DFT results

GeNi₃PdRu₂Si₂ (Ama2) by r²SCAN -> D(E) averaged from about 0.4 eV below to about 0.4 eV above EF 0.573 states/eV per atom
BGa₂InP₄ (P1) by HSE -> mass per unit volume 4.193 g/cm³, mean nearest-neighbour distance 2.196 angstrom, lattice constant a 7.560 angstrom, b 7.546 angstrom, unit-cell parameter c 7.583 angstrom